When benzene adsorbed on amorphous SiO2 with 2.1 OSiMe3 and 2.1 OH per nm² (undissociated, 0.69 molecules/nm²) is calculated with RPBE-D3//r2SCAN+rVV10 (remark: not checked against measurements; one small patch, and a learned potential made the glass; the surface is metastable, as it has a lower form), the E_ads (negative for stable adsorption) is -0.43 eV.